Calculated properties

[ωB97M-V//r2SCAN+rVV10] silanol-terminated alpha-quartz SiO2 (0001) surface, 9.7 OH nm⁻², all geminal, etch step (*O)2Si(OH)2 + HF(g) + NH3(g) → (*O)2SiF(OH) + H2O(g) + NH3(g) (HF replacing OH, with NH3 as the proton's relay), 1.44 nm² supercell (remark: not checked against measurements; a proton is already shared or passed in the adsorbed state): coadsorption energy of the two molecules before reaction (negative = bound) = -1.15 eV
[ωB97M-V//r2SCAN+rVV10 with a CCSD(T) cluster correction] β-Si3N4(0001) passivated by 6.0 NH2 and 6.0 NH per nm², etch step (*N)SiF3 + HCl(g) + H2O(g) → *NH + H2O(g) + SiClF3(g) (HCl breaking the last Si-N back bond, with H2O as the proton's relay; once the site has reacted with 2 HF; the site also has a dative bond), 1.50 nm² supercell (remark: not checked against measurements; a proton is already shared or passed in the adsorbed state; the reference surface relaxed to a lower form): coadsorption energy of the two molecules before reaction (negative = bound) = -1.37 eV
[HSE06-D3(BJ)//r2SCAN+rVV10 with a ωB97M-V cluster correction] H-covered Si0.5Ge0.5(100) surface (2×1, 1 H on each dimer atom), etch step (*Ge)(*Si)(*SiH)Ge(OH) + H2O(g) + H2O(g) → (*Si)(*SiH)Ge(OH)2 + *GeH + H2O(g) (H2O breaking the Ge-Ge back bond, with a second H2O as the proton's relay), reactive Ge (initial bond lengths to O, Si, Si, Ge of 1.81, 2.40, 2.47, 2.45 Å), scission of the 2.45 Å bond, 1.22 nm² supercell (remark: not checked against measurements; one random arrangement of the alloy): coadsorption energy E_coads of both reactant molecules (negative = bound) = -0.92 eV, net energy change from isolated reactants to isolated products = 0.57 eV, final-state energy relative to the separated reactants (products still adsorbed) = 0.11 eV, desorption energy E_des of the volatile product = 0.46 eV
[HSE06-D3(BJ)//r2SCAN+rVV10 with a ωB97M-V cluster correction] Ge(111) with a monolayer of H (one on each outermost Ge atom), etch step (*Ge)SiCl3 + HF(g) + H2O(g) → *GeH + H2O(g) + SiCl3F(g) (HF breaking the last Si-Ge back bond, with H2O as the proton's relay), cell area 1.25 nm² (remark: not checked against measurements): coadsorption energy E_coads of both reactant molecules (negative = bound) = -0.71 eV, net energy change from isolated reactants to isolated products = -0.71 eV, final-state energy relative to the separated reactants (products still adsorbed) = -1.18 eV, total desorption energy of the two gaseous products = 0.46 eV